DFT results

| Crystal | Space group | Theory | Formation energy [eV/atom] |
|---|---|---|---|
| CuAl5 | #123 | r2SCAN | -0.06 |
| TbNiAl2 | #63 | r2SCAN | -0.68 |
| Ba2ScMg3Sn4 | P-4m2 | r2SCAN | -0.60 |
| YPd5P2 | #71 | r2SCAN | -0.78 |
| Ca3Au7Ge4 | #44 | r2SCAN | -0.53 |
| ordered YNi2As0.5P1.5 | #115 | r2SCAN | -0.99 |
| C8H11Cl2O2PPd | #2 | r2SCAN+rVV10 | -0.35 |
| RhCu14Zn | #38 | r2SCAN | -0.03 |
| CrNiPd14 | #38 | r2SCAN | -0.02 |
| Y2Pt4ZnSn3 | #115 | r2SCAN | -0.83 |
| Mn4Pt15Zn | #123 | r2SCAN | -0.49 |
| Lu2Ni3B6 | Cmmm | r2SCAN | -0.63 |
| NaTbSiS4 | #11 | r2SCAN | -1.56 |
| LiBaPuS3 | P21/m | r2SCAN+rVV10 | -2.09 |
| Ti2CrGe2 | #127 | r2SCAN | -0.48 |
| FePd13 | #12 | r2SCAN | 0.03 |
| Y6Sb3AsSe2 | #12 | r2SCAN+rVV10 | -1.71 |
| K3Cu2PdBr9 | #164 | r2SCAN+U+rVV10 | -1.04 |
| YCo4Sn2Ge4 | #121 | r2SCAN | -0.23 |
| Rb2CuICl3 | #41 | r2SCAN+rVV10 | -1.52 |
| HgZrF5 | #14 | r2SCAN | -3.28 |
| Ba2MgAg3In4 | P-4m2 | r2SCAN | -0.36 |
| LaCrSi3 | P63/mmc | r2SCAN | -0.48 |
| RbRhNpS3 | #11 | r2SCAN+rVV10 | -1.38 |
| Pd8Pt2Bi | #12 | r2SCAN | -0.11 |
| Cd(SO2)2(AsF6)2 | #43 | r2SCAN | -1.98 |
| Ag2SbBS4 | Pmn21 | r2SCAN | -0.26 |
| VW5Al2 | #115 | r2SCAN | -0.14 |
| BaRhCu2 | #166 | r2SCAN | -0.11 |
| NiV(PO4)2 | #11 | r2SCAN+U | -2.27 |
| CoMnO4 | #15 | r2SCAN+U | -1.27 |
| Rb3Pm2SmS6 | #12 | r2SCAN+rVV10 | -2.15 |